Simulation summary

Ag$_{6}$GaAl (P4/mmm) | r2SCAN | electrons per atom (filled shells, Al 3p): 2.6 | band centre from the Fermi level (filled shells, Al 3p): -3.55 eV
Sc$_{2}$Mg (P$\bar{3}$m1) | r2SCAN | electrons per atom (filled shells, Sc 3d): 1.9 | band centre from the Fermi level (filled shells, Sc 3d): -0.94 eV
Ca$_{5}$LaGa$_{6}$ (Cmmm) | r2SCAN | electrons per atom (filled shells, Ga 4p): 2.5 | band centre from the Fermi level (filled shells, Ga 4p): -1.47 eV
Sr$_{2}$PtAu (Amm2) | r2SCAN | electrons per atom (filled shells, Pt 5d): 9.5 | band centre from the Fermi level (filled shells, Pt 5d): -2.50 eV | electrons per atom (filled shells, Au 5d): 9.8 | band centre from the Fermi level (filled shells, Au 5d): -4.87 eV
CePtSb (F$\bar{4}$3m) | r²SCAN+rVV10 | electrons per atom (filled shells, Sb 5s): 1.5 | band centre from the valence band top (filled shells, Sb 5s): -9.95 eV | electrons per atom (filled shells, Sb 5p): 3.5 | band centre from the valence band top (filled shells, Sb 5p): -3.17 eV
C$_{18}$H$_{16}$Cl$_{2}$ (P$\bar{1}$) | r²SCAN+rVV10 | electrons per atom (filled shells, C 2p): 3.1 | electrons per atom (filled shells, H 1s): 0.7 | band centre from the valence band top (filled shells, H 1s): -5.51 eV | electrons per atom (filled shells, Cl 3p): 5.1 | band centre from the valence band top (filled shells, Cl 3p): -3.25 eV
HfNiRhIr (Pmmm) | r2SCAN | electrons per atom (filled shells, Hf 5d): 3.0 | band centre from the Fermi level (filled shells, Hf 5d): -3.17 eV | electrons per atom (filled shells, Ni 3d): 8.8 | band centre from the Fermi level (filled shells, Ni 3d): -1.83 eV | electrons per atom (filled shells, Rh 4d): 8.3 | band centre from the Fermi level (filled shells, Rh 4d): -2.80 eV
VMo$_{3}$ (Fm$\bar{3}$m) | r2SCAN | electrons per atom (filled shells, V 3d): 3.8 | band centre from the Fermi level (filled shells, V 3d): -1.82 eV | electrons per atom (filled shells, Mo 4d): 5.2 | band centre from the Fermi level (filled shells, Mo 4d): -2.64 eV
Na$_{2}$RuNbO$_{6}$ (P2$_{1}$/c) | r2SCAN | electrons per atom (filled shells, Ru 4d): 5.5 | band centre from the Fermi level (filled shells, Ru 4d): -4.56 eV | electrons per atom (filled shells, Nb 4d): 2.6 | band centre from the Fermi level (filled shells, Nb 4d): -4.51 eV | electrons per atom (filled shells, O 2p): 4.9 | band centre from the Fermi level (filled shells, O 2p): -3.23 eV
ZrFe$_{5}$Ga$_{7}$ (Imm2) | r2SCAN | electrons per atom (filled shells, Ga 4p): 2.3 | band centre from the Fermi level (filled shells, Ga 4p): -4.05 eV
Fe2NbGe (Fm-3m) | r2SCAN | electrons per atom (filled shells, Fe 3d): 6.9 | band centre from the Fermi level (filled shells, Fe 3d): -2.25 eV | electrons per atom (filled shells, Nb 4d): 4.4 | band centre from the Fermi level (filled shells, Nb 4d): -3.25 eV | electrons per atom (filled shells, Ge 4s): 1.3 | band centre from the Fermi level (filled shells, Ge 4s): -10.39 eV
Ba$_{11}$P$_{10}$ (Immm) | r²SCAN+rVV10 | electrons per atom (filled shells, Ba 5p): 6.0 | band centre from the valence band top (filled shells, Ba 5p): -13.26 eV | electrons per atom (filled shells, P 3p): 4.6 | band centre from the valence band top (filled shells, P 3p): -1.65 eV
Ca$_{8}$Au$_{2}$Al (C2/m) | r2SCAN | electrons per atom (filled shells, Au 5d): 9.8 | band centre from the Fermi level (filled shells, Au 5d): -4.91 eV | electrons per atom (filled shells, Al 3p): 3.7 | band centre from the Fermi level (filled shells, Al 3p): -1.11 eV
Sc3Zr3IrTe2 (P-62m) | r2SCAN | electrons per atom (filled shells, Sc 3d): 1.9 | band centre from the Fermi level (filled shells, Sc 3d): -1.94 eV | electrons per atom (filled shells, Zr 4d): 3.3 | band centre from the Fermi level (filled shells, Zr 4d): -1.92 eV | electrons per atom (filled shells, Ir 5d): 8.0 | band centre from the Fermi level (filled shells, Ir 5d): -3.17 eV
Mg$_{14}$InSn (P4/mmm) | r2SCAN | electrons per atom (filled shells, Sn 5p): 4.2 | band centre from the Fermi level (filled shells, Sn 5p): -2.78 eV
TbCo2B2 (I4/mmm) | r2SCAN | electrons per atom (filled shells, Tb 5d): 2.1 | band centre from the Fermi level (filled shells, Tb 5d): -3.28 eV | electrons per atom (filled shells, Co 3d): 7.8 | band centre from the Fermi level (filled shells, Co 3d): -2.42 eV | electrons per atom (filled shells, B 2p): 2.5 | band centre from the Fermi level (filled shells, B 2p): -3.53 eV
Ca$_{2}$MnIr$_{3}$Ge$_{4}$ (P$\bar{4}$m2) | r2SCAN | electrons per atom (filled shells, Ge 4p): 3.1 | band centre from the Fermi level (filled shells, Ge 4p): -3.78 eV
Ca2CuGe6 (Amm2) | r2SCAN | electrons per atom (filled shells, Cu 3d): 9.7 | band centre from the Fermi level (filled shells, Cu 3d): -4.01 eV | electrons per atom (filled shells, Ge 4s): 1.5 | band centre from the Fermi level (filled shells, Ge 4s): -8.40 eV | electrons per atom (filled shells, Ge 4p): 2.9 | band centre from the Fermi level (filled shells, Ge 4p): -3.07 eV
Y$_{4}$Ga$_{2}$Si$_{5}$ (P2/m) | r2SCAN | electrons per atom (filled shells, Si 3p): 2.8 | band centre from the Fermi level (filled shells, Si 3p): -3.23 eV
Pt2AuZn2 (P4/mbm) | r2SCAN | electrons per atom (filled shells, Pt 5d): 9.3 | band centre from the Fermi level (filled shells, Pt 5d): -3.13 eV | electrons per atom (filled shells, Au 5d): 9.8 | band centre from the Fermi level (filled shells, Au 5d): -4.11 eV | electrons per atom (filled shells, Zn 3d): 10 | band centre from the Fermi level (filled shells, Zn 3d): -7.19 eV
Ce$_{2}$Ir$_{5}$B$_{2}$ (R$\bar{3}$m) | r2SCAN | electrons per atom (filled shells, B 2p): 2.5 | band centre from the Fermi level (filled shells, B 2p): -5.02 eV
U2SnN2 (I4/mmm) | r2SCAN | electrons per atom (filled shells, Sn 5p): 2.6 | band centre from the Fermi level (filled shells, Sn 5p): -1.61 eV | electrons per atom (filled shells, N 2p): 3.6 | band centre from the Fermi level (filled shells, N 2p): -4.14 eV
LaRuAsF (P4/nmm) | r2SCAN | electrons per atom (filled shells, As 4s): 1.5 | band centre from the Fermi level (filled shells, As 4s): -12.05 eV | electrons per atom (filled shells, As 4p): 3.5 | band centre from the Fermi level (filled shells, As 4p): -4.30 eV | electrons per atom (filled shells, F 2p): 5.5 | band centre from the Fermi level (filled shells, F 2p): -7.67 eV
LaFe2SnO6 (P1) | r²SCAN+U | electrons per atom (filled shells, Sn 5s): 0.7 | band centre from the valence band top (filled shells, Sn 5s): -7.60 eV | electrons per atom (filled shells, Sn 5p): 0.9 | band centre from the valence band top (filled shells, Sn 5p): -5.13 eV | electrons per atom (filled shells, O 2p): 5.0 | band centre from the valence band top (filled shells, O 2p): -3.73 eV